crystal	space group	theory	result
YTcSi3	I4mm, No. 107	DFT (r2SCAN)	volume 17.4 A^3/atom
MoIr2	P21/m, No. 11	DFT (r2SCAN)	enthalpy of formation -0.36 eV atom⁻¹